crystal & system & method & distance from the Sn centre to the nearest ligand N atom [Å] & maximum centre-to-ligand Sn–N distance [Å] & smallest N–Sn–N bond angle [deg] & widest angle at tin between two Sn–N bonds [deg] \\
\hline
gaseous Sn(Me-amd)2⁺ & doublet, cation of: bis(N,N'-dimethylacetamidinato)tin & ωB97X-D3(BJ) & 2.105 & 2.181 & 62 & 151 \\